the short-circuited Pt/PbTiO3/Pt heterostructure (tetragonal P4mm film, all layers (001)-oriented) (17 cation planes thick, ending in TiO2, fcc Pt strained to fit the film, abrupt single-domain model, with Nb in place of all the outermost cations at its top interface, polarized away from the top interface) was studied in PBEsol on r2SCAN+rVV10 geometries (remark: not checked against measurements; a band edge may be pinned at the Fermi level), where its out-of-plane electric field in the film (negative if it opposes the polarization) equals 0.3 MV/cm.
Within LDA on r2SCAN+rVV10 geometries, the short-circuited Ti(0001)/Pca2_1-ZrO2(001)/Ti(0001) heterostructure (8 cation planes thick, hcp Ti strained to fit the film, abrupt single-domain model, polarization counted from cubic fluorite) (remark: not checked against measurements; the film became distorted at an interface) is found to have an out-of-plane electric field in the film (negative if it opposes the polarization) of -0.3 MV/cm.
a short-circuited VN(110)/Hf0.5Zr0.5O2(001)/VN(110) capacitor with a ferroelectric Pca2_1 film (8 cation planes thick, ordered alloy, rock-salt VN strained to fit the film, single domain, polarization counted from cubic fluorite) was studied in LDA on r2SCAN+rVV10 geometries (remark: not checked against measurements; the electrode is strained by up to 6.4%; an electrode reconstructed; an interface reacted), where its out-of-plane electric field in the film (negative if it opposes the polarization) equals -1.6 MV/cm.
Within PBEsol on r2SCAN+rVV10 geometries, a short-circuited VN(111)/HfO2(111)/VN(111) capacitor with a ferroelectric Pca2_1 film and N-terminated electrodes (6 cation planes thick, rock-salt VN strained to fit the film, abrupt single-domain model, polarization counted from cubic fluorite) (remark: not checked against measurements; the electrode is strained by up to 7.3%; an electrode reconstructed; sensitive to the k-mesh; sensitive to spin) is found to have an out-of-plane electric field in the film (negative if it opposes the polarization) of 0.8 MV/cm.
the short-circuited Mo(110)/Pca2_1-Hf0.5Zr0.5O2(001)/Mo(110) heterostructure (8 cation planes thick, ordered alloy, bcc Mo strained to fit the film, abrupt single-domain model, polarization counted from cubic fluorite, with 1/2 O removed and 1/2 N added for each outermost cation at its top interface, polarized toward the top interface) was studied in RPBE on r2SCAN+rVV10 geometries (remark: not checked against measurements), where its out-of-plane electric field in the film (negative if it opposes the polarization) equals -1.4 MV/cm.
Within TASK on r2SCAN+rVV10 geometries, the short-circuited W(110)/Pca2_1-Hf0.5Zr0.5O2(001)/W(110) heterostructure (8 cation planes thick, ordered alloy, bcc W strained to fit the film, abrupt single-domain model, polarization counted from cubic fluorite, with 1/2 F added for each outermost cation at its top interface, polarized toward the top interface) (remark: not checked against measurements) is found to have an out-of-plane electric field in the film (negative if it opposes the polarization) of 1.8 MV/cm.
a short-circuited metal-ferroelectric-metal capacitor of P4mm PbTiO3(001) with SrO-terminated SrRuO3(001) as the metal (17 cation planes thick, ending in TiO2, cubic perovskite SrRuO3 strained to fit the film, abrupt single-domain model, with Sn in place of all the outermost cations at its top interface, polarized toward the top interface) was studied in PBEsol on r2SCAN+rVV10 geometries (remark: not checked against measurements; sensitive to spin; a band edge is near the Fermi level in r2SCAN+rVV10, so carriers may spill into the film), where its out-of-plane electric field in the film (negative if it opposes the polarization) equals -3.6 MV/cm.
a zero-bias junction of FE Hf0.5Zr0.5O2(001) (Pca2_1) with Ti-terminated TiN(111) on both sides (6 cation planes thick, ordered alloy, rock-salt TiN strained to fit the film, abrupt single-domain model, polarization counted from cubic fluorite) was studied in r2SCAN+rVV10 (remark: not checked against measurements; the film is so thin that its interfaces distort its middle; the film became distorted at an interface), where its out-of-plane electric field in the film (negative if it opposes the polarization) equals -2.9 MV/cm.
Within LDA on r2SCAN+rVV10 geometries, the short-circuited Pt(111)/Pca2_1-Hf0.5Zr0.5O2(001)/Pt(111) heterostructure (8 cation planes thick, ordered alloy, fcc Pt strained to fit the film, abrupt single-domain model, polarization counted from cubic fluorite) (remark: not checked against measurements; the electrode is strained by up to 5.7%; an electrode reconstructed) is found to have an out-of-plane electric field in the film (negative if it opposes the polarization) of 0.7 MV/cm.
Within TASK on r2SCAN+rVV10 geometries, a zero-bias junction of w-AlN(0001) with N-terminated NbN(111) on both sides (8 cation planes thick, rock-salt NbN strained to fit the film, abrupt single-domain model) (remark: not checked against measurements; an electrode reconstructed) is found to have an out-of-plane electric field in the film (negative if it opposes the polarization) of -6.6 MV/cm.
a short-circuited Ti(0001)/wurtzite Ga0.67Sc0.33N(0001)/Ti(0001) capacitor (8 cation planes thick, ordered alloy with zigzag chains of the rarer cation, hcp Ti strained to fit the film, single domain) was studied in RPBE on r2SCAN+rVV10 geometries (remark: not checked against measurements; an electrode reconstructed; an interface reacted), where its out-of-plane electric field in the film (negative if it opposes the polarization) equals 2.9 MV/cm.
Within TASK on r2SCAN+rVV10 geometries, a shorted capacitor of polar (Pca21) Hf0.5Zr0.5O2 (111) between Pd(111) electrodes (6 cation planes thick, ordered alloy, fcc Pd strained to fit the film, abrupt single-domain model, polarization counted from cubic fluorite) (remark: not checked against measurements) is found to have an out-of-plane electric field in the film (negative if it opposes the polarization) of -1.2 MV/cm.
a short-circuited metal-ferroelectric-metal capacitor of P4mm BaTiO3(001) with SrO-terminated SrRuO3(001) as the metal (17 cation planes thick, ending in TiO2, at -2.2% biaxial strain, cubic perovskite SrRuO3 strained to fit the film, abrupt single-domain model) was studied in TASK on r2SCAN+rVV10 geometries (remark: not checked against measurements; sensitive to spin; a band edge is near the Fermi level in r2SCAN+rVV10, so carriers may spill into the film), where its out-of-plane electric field in the film (negative if it opposes the polarization) equals -4.2 MV/cm.
a shorted capacitor of tetragonal (P4mm) BaTiO3 (001) between Ag(001) electrodes (16 cation planes thick, ending in TiO2 below and BaO above, fcc Ag strained to fit the film, abrupt single-domain model, polarized toward the top interface) was studied in r2SCAN+rVV10 (remark: not checked against measurements; carriers spilled into the film in r2SCAN+rVV10, so barriers and fields reflect a pinned band edge, not the interface), where its out-of-plane electric field in the film (negative if it opposes the polarization) equals 0.0 MV/cm.
a zero-bias junction of w-AlN(0001) with Ta-terminated TaC(111) on both sides (8 cation planes thick, rock-salt TaC strained to fit the film, abrupt single-domain model) was studied in r2SCAN+rVV10 (remark: not checked against measurements), where its out-of-plane electric field in the film (negative if it opposes the polarization) equals -5.0 MV/cm.
Within PBEsol on r2SCAN+rVV10 geometries, a short-circuited Re(0001)/wurtzite GaN(0001)/Re(0001) capacitor (8 cation planes thick, hcp Re strained to fit the film, abrupt single-domain model) (remark: not checked against measurements; a band edge may be pinned at the Fermi level) is found to have an out-of-plane electric field in the film (negative if it opposes the polarization) of 4.8 MV/cm.
Within LDA on r2SCAN+rVV10 geometries, a wurtzite AlN(0001) capacitor with short-circuited Cu(001) electrodes (8 cation planes thick, fcc Cu strained to fit the film, abrupt single-domain model) (remark: not checked against measurements; the electrode is strained by up to 6.4%) is found to have an out-of-plane electric field in the film (negative if it opposes the polarization) of -4.9 MV/cm.
a zero-bias junction of w-Al0.75Sc0.25N(0001) with Ta-terminated TaC(111) on both sides (8 cation planes thick, ordered alloy with zigzag chains of the rarer cation, rock-salt TaC strained to fit the film, abrupt single-domain model) was studied in LDA on r2SCAN+rVV10 geometries (remark: not checked against measurements), where its out-of-plane electric field in the film (negative if it opposes the polarization) equals -4.7 MV/cm.
Within PBEsol on r2SCAN+rVV10 geometries, a wurtzite Al0.67Sc0.33N(0001) capacitor with short-circuited Ta(110) electrodes (8 cation planes thick, ordered alloy with zigzag chains of the rarer cation, bcc Ta strained to fit the film, single domain) (remark: not checked against measurements; the electrode is strained by up to 5.2%; an interface reacted) is found to have an out-of-plane electric field in the film (negative if it opposes the polarization) of 0.4 MV/cm.
a short-circuited CoSi2(001)/HfO2(001)/CoSi2(001) capacitor with a ferroelectric Pca2_1 film and Si-terminated electrodes (8 cation planes thick, fluorite-type CoSi2 strained to fit the film, abrupt single-domain model, polarization counted from cubic fluorite) was studied in r2SCAN+rVV10 (remark: not checked against measurements; the electrode is strained by up to 5.6%), where its out-of-plane electric field in the film (negative if it opposes the polarization) equals -0.6 MV/cm.
Within PBEsol on r2SCAN+rVV10 geometries, a wurtzite Al0.67Sc0.33N(0001) capacitor with short-circuited Pt(111) electrodes (8 cation planes thick, ordered alloy with zigzag chains of the rarer cation, fcc Pt strained to fit the film, abrupt single-domain model) (remark: not checked against measurements) is found to have an out-of-plane electric field in the film (negative if it opposes the polarization) of 1.9 MV/cm.
Within RPBE on r2SCAN+rVV10 geometries, a shorted capacitor of wurtzite AlN (0001) between Ru(0001) electrodes (12 cation planes thick, hcp Ru strained to fit the film, abrupt single-domain model) (remark: not checked against measurements; sensitive to the k-mesh) is found to have an out-of-plane electric field in the film (negative if it opposes the polarization) of 0.7 MV/cm.
Within TASK on r2SCAN+rVV10 geometries, a shorted capacitor of wurtzite Al0.67Sc0.33N (0001) between Al(111) electrodes (10 cation planes thick, ordered alloy with zigzag chains of the rarer cation, fcc Al strained to fit the film, abrupt single-domain model) (remark: not checked against measurements; an electrode reconstructed) is found to have an out-of-plane electric field in the film (negative if it opposes the polarization) of 0.9 MV/cm.
Within LDA on r2SCAN+rVV10 geometries, a wurtzite-phase AlN(0001) capacitor with NiO2-terminated LaNiO3(001) top and bottom electrodes shorted together (8 cation planes thick, cubic perovskite LaNiO3 strained to fit the film, single domain) (remark: not checked against measurements; an electrode reconstructed; an interface reacted; sensitive to spin) is found to have an out-of-plane electric field in the film (negative if it opposes the polarization) of 0.9 MV/cm.